First-principles data

Crystal; Space group; Functional; Remark; net spin moment [μB per atom]
Ga2 Ir1 Li1; P4/mmm, #123; r2SCAN; -; 0.0
K2 O6 Pa1 Sb1; Fm-3m, #225; r2SCAN+rVV10; -; 0.0
In3AsSe3; Cmc21; r2SCAN+rVV10; -; 0.0
TlAlF4; Cmcm; HSE06; -; 0.0
La1 Pa1 Pd2 Si6; P4mm, #99; r2SCAN; the magnetic order is undecided; 0.0
Nb1 Rb1 Se2; P63/mmc, #194; HSE06; -; 0.0
ZnBe2I4Br2; I-42d; r2SCAN+rVV10; -; 0.0
beta-Sn-type InSb; -; r2SCAN+rVV10; -; 0.0
Ge1 O2; I4/mcm, #140; r2SCAN+rVV10; -; 0.0
orthorhombic Cd2SnO4; -; HSE06; -; 0.0
Ca3 H12 Na1 Rh3; R-3m, #166; r2SCAN; -; 0.0
Ag1 Ca3 Li2 Pb3; P-6m2, #187; r2SCAN; -; 0.0
Bi1 F6 Sc1; R-3, #148; r2SCAN; -; 0.0
Tl2IBr; Fm-3m; r2SCAN+rVV10; -; 0.0
B1 Ru3 Zr1; Pm-3m, #221; r2SCAN; -; 0.0
ScInF6; Fm-3m; r2SCAN; -; 0.0
Cu1 Rh3 Sb2; P-3m1, #164; r2SCAN+rVV10; -; 0.0
Zr2MoAu; P4/mmm; r2SCAN; -; 0.0
As1 P1; C2/m, #12; r2SCAN+rVV10; -; 0.0
I2 O2 W1; C2/c, #15; r2SCAN+rVV10; -; 0.0
Ca2 Hg1 N1; P-3m1, #164; PBEsol; -; 0.0
Ho2TcIn; Fm-3m; r2SCAN; 4f moments left out; 0.0
Ba1 Br6 Sc1 Tl1; P321, #150; r2SCAN+rVV10; -; 0.0
Rb3GeF7; P4/mbm; r2SCAN; -; 0.0